Simulation summary

| Compound | Space group | Case | Functional | Remark | Result |
|---|---|---|---|---|---|
| UV2O6 | P-31m | neutral krypton in an interstitial position (Kr_i), 27-atom cell | r²SCAN | - | net spin magnetic moment per cell 10 Bohr magnetons; maximum site-projected spin moment 1.666 Bohr magnetons |
| B6As5Sb | Pm | neutral arsenic-site vacancy (VAs) (site 4 of 5), 48-atom cell | r²SCAN | - | net spin magnetic moment per cell 1 Bohr magnetons; maximum site-projected spin moment 0.254 Bohr magnetons |
| BaVF6 | R-3m | indium at the vanadium position (In_V), 25% In | GGA-PBEsol | - | net spin magnetic moment per cell 2 Bohr magnetons; maximum site-projected spin moment 0.558 Bohr magnetons |
| Ca5Ir3O12 | P-62m | Co substituting for Ir, 1 in 6 | HSE | - | net spin magnetic moment per cell 0.000 Bohr magnetons; maximum site-projected spin moment 3.010 Bohr magnetons |
| akimotoite (MgSiO3) | R-3 | Fe substituting for Si, 7.14% Fe | GGA-PBEsol | - | net spin magnetic moment per cell 2 Bohr magnetons; maximum site-projected spin moment 1.632 Bohr magnetons |
| elpasolite Cs2NaBiF6 | Fm-3m | neutral Cs vacancy, 30-atom cell | DFT-LDA | - | net spin magnetic moment per cell 1 Bohr magnetons; maximum site-projected spin moment 0.086 Bohr magnetons |
| CuAlSTe | I212121 | Co substituting for Al, 1 in 8 | DFT-LDA | - | net spin magnetic moment per cell 0.000 Bohr magnetons; maximum site-projected spin moment 0.000 Bohr magnetons |
| Na2PbMnBr6 | R3 | iodine at the bromine position (IBr) (site 1 of 2), 1 in 18 | TASK | - | net spin magnetic moment per cell 14.99 Bohr magnetons; maximum site-projected spin moment 4.638 Bohr magnetons |
| Co2FeAl | Fm-3m | Pb substituting for Co, 1 in 16 | r²SCAN | doubtful | net spin magnetic moment per cell 44.01 Bohr magnetons |
| K4Cu2AsSb | Amm2 | carbon at the arsenic position (CAs), 1 in 4 | r2SCAN+rVV10 | - | net spin magnetic moment per cell 1 Bohr magnetons; maximum site-projected spin moment 0.294 Bohr magnetons |
| MnGaAlO4 | Cmcm | neutral antisite aluminum on the gallium sublattice (AlGa), 28-atom cell | GGA-PBEsol | not the ground state | net spin magnetic moment per cell 20 Bohr magnetons; maximum site-projected spin moment 4.325 Bohr magnetons |
| Rb2MnHgCl6 | R-3 | neutral rubidium-site vacancy (VRb), 30-atom cell | DFT-LDA | not the ground state | net spin magnetic moment per cell 14 Bohr magnetons; maximum site-projected spin moment 4.517 Bohr magnetons |
| BaPbCl4 | P4/mmm | neutral lead-site vacancy (VPb), 24-atom cell | r²SCAN | - | net spin magnetic moment per cell 1.937 Bohr magnetons; maximum site-projected spin moment 0.109 Bohr magnetons |
| Ga2AlPAs2 | P3m1 | neutral arsenic-site vacancy (VAs) (site 3 of 4), 48-atom cell | GGA-PBEsol | doubtful: the moment doesn't fit the electron count, so bands are partly filled on this k-mesh | net spin magnetic moment per cell 0.778 Bohr magnetons; maximum site-projected spin moment 0.071 Bohr magnetons |
| Sc2Zn2O5 | P-3m1 | neutral zinc-site vacancy (VZn), 36-atom cell | r2SCAN+D3(BJ) | - | net spin magnetic moment per cell 2 Bohr magnetons; maximum site-projected spin moment 0.260 Bohr magnetons |
| strontium orthostannate | P42/ncm | rhenium at the strontium position (ReSr), 1 in 8 | vdW-DF2 | - | net spin magnetic moment per cell 3 Bohr magnetons; maximum site-projected spin moment 2.198 Bohr magnetons |